Simulation summary

1. S-decorated O vacancy near the interface of amorphous ZrO2 on amorphous Al2O3, within non-crystalline Al2O3, 0.1 Å from interface no. 1: DFT-r2SCAN (remark: one site in one model; the same calculation in HSE06 missed its lab check) defect level (+2/0) above E_V of a-ZrO2 1.42 eV
2. an O vacancy with added 2 H near the interface of amorphous ZrO2 on amorphous SiO2, 0.3 Å into the amorphous ZrO2 from interface 1: HISS (remark: one site in one model; a metastable level in HSE06; the glass itself may hold the carrier; the same calculation in HSE06 missed its lab check) defect level (+2/+1) above E_V of a-ZrO2 5.12 eV, defect level (0/-1) above E_V of a-ZrO2 5.27 eV, defect level (-1/-2) above E_V of a-ZrO2 5.05 eV